Computed values

Compound, Case, Functional, Remark, Result
reaction Al(CH₃)₃I* → Al(CH₃)₂I* + CH₃* on Al/Cu-terminated η2-CuAl(001) (axes b < c < a), -, r²SCAN+rVV10//rev-vdW-DF2, this method puts whole depositions too far uphill, "reaction energy E_rxn, non-interacting separate adsorbates -0.75 eV"
amorphous oxide of Ga and Zn in the atomic ratio 2:1, "O atom (bonded to 2 Ga; 3.42 Å from the defect) at an O vacancy with one H 2.2 Å away (charge -1; as H on metal; the missing O was bonded to 2 Ga and 1 Zn; the metals nearest to the vacant site are Ga at 1.2 Å, Zn at 1.9 Å, Ga at 2.4 Å, Ga at 2.7 Å and Zn at 3.1 Å)", HSE06 on r²SCAN geometries, such values missed their lab check; a learned potential made the glass; metals trap two of the electrons, ¹⁷O quadrupolar coupling constant C_Q 4.88 MHz